Simulation summary

According to GGA-PBE, trigonal GaAlBN$_3$ (P3m1) (at a pressure of 3 GPa) has an electron effective mass of 0.38 m_0. According to GGA-PBE, monoclinic ScAlO$_3$ (C2/m) (-2% [010] uniaxial strain) has a first-shell O bond distance (max.) of 2.313 Å and a mean transverse normal strain of 0.376 %. At the MACE-MPA-0 (machine-learned potential) level, an ultrathin sheet of VS$_2$ (+2.4% in-plane biaxial strain) shows an energy relative to the unstrained structure of 8.689 meV atom⁻¹ and an average in-plane stress σ$_{2D}$ (+ tensile, − compressive) of 1.869 N/m. According to GGA-PBEsol, GaAl3O6 (R3) (+3% uniaxial strain along [0001]) has a mean transverse normal strain of -0.562 %. At the Stillinger-Weber (force field) level, 8H-ZnS (-1.5% isotropic strain within the (0001) plane) shows an energy relative to the unstrained structure of 3.455 meV atom⁻¹ and a mean in-plane stress (negative in compression) of -2.066 GPa. According to GGA-PBE, tetragonal ordered Sn$_{0.5}$Ge$_{0.5}$Se$_2$ (I$\bar{4}$) (+0.75% isotropic strain within the (001) plane) has a lowest zone-centre optic mode frequency (negative when imaginary) of 40.72 cm⁻¹, an average ε$_∞$ of 6.903 and an isotropically averaged refractive index n(λ → ∞) of 2.627. At the GGA-PBEsol level, monoclinic Ge$_2$Bi$_2$Te$_5$ (Cm) (+2% isotropic strain within the (100) plane) (remark: doubtful: the gap is so narrow that the bands may be crossed or inverted) shows a calculated min. direct gap of 0.191 eV. According to r2SCAN+rVV10, PtSTe (R3m) has an average v$_F$ of 3.948 10⁵ m/s. At the GGA-PBEsol level, rhombohedral SnSi$_6$Ge$_7$ (R3) (ε$_{biax}$ = +1.6% in the (0001) plane, all other strains zero) shows a directionally averaged hole effective mass (harmonic mean) of 0.111 m_0 and a mean in-plane stress (negative in compression) of 2.893 GPa. According to GGA-PBE, orthorhombic Hf$_3$NbO$_8$ (Amm2) has an E$_f$ of -3.11 eV per atom. According to GGA-PBEsol, hexagonal HfN (P6$_3$/mmc) (-3% isotropic strain within the (0001) plane) (remark: doubtful) has an average v$_F$ of 5.252 10⁵ m/s. At the PET-OMat-S (machine-learned potential) level, trigonal ordered Ta$_{0.375}$Nb$_{0.625}$N (P3m1) shows an E$_f$ of -1.17 eV per atom.